Simulation summary

r²SCAN+rVV10 gives TaRu(110) [P4/mmm] grown on chromium antimonide (10$\bar{1}$1) [P6$_{3}$/mmc] an ideal work of separation of 2.81 J/m^2, a shortest film–substrate distance of 2.51 angstrom and a Φ(TaRu) − Φ(CrSb) of 1.01 eV.